bare Si(100), with buckled dimers (p(2×2)), surface Si atom (bonded to H and 3 Si; 0.5 Å below the adsorbate-free surface's top heavy atom) beside intact adsorbed SiHMe3, coverage 0.85 per nm² by HSE06 ΔSCF on r2SCAN+rVV10 geometries (remark: its lab check passed, but had no case like this) → binding energy E_b of the silicon 2p3/2 level with respect to the vacuum level of the surface without adsorbates (calibrated to one measured line) 105.02 eV, Si 2p3/2 binding energy shift relative to the substrate peak 0.73 eV
OH-terminated amorphous SiO2 (4.1 OH nm⁻²), Si atom (in C2H7OSi; bonded to O and 2 C, and to O of the surface) of the adsorbed product of the step O-SiMe2(NMe2)* + H2O → O-SiMe2(OH)* + HNMe2 (earlier: SiMe2(NMe2)2 binds at O-H and loses NMe2 as HNMe2), coverage 0.69 × 10¹⁴ cm⁻² by HSE06 ΔSCF on r2SCAN+rVV10 geometries (remark: its lab check passed, but had no case like this; one small patch, and a learned potential made the glass; the surface is metastable, as it has a lower form; the product may have lower forms) → binding energy E_b of the silicon 2p3/2 level with respect to the vacuum level of the surface without adsorbates (calibrated to one measured line) 107.45 eV, Si 2p3/2 binding energy shift relative to the substrate peak -1.46 eV